crystal & space group & theory & N(E) within ~0.4 eV of E$_{F}$ [states/eV per atom] \\
\hline
LaScNi$_{4}$ & F$\bar{4}$3m & PBEsol & 0.688 \\
Pd2CuAl & I4/mmm & HISS & 0.190 \\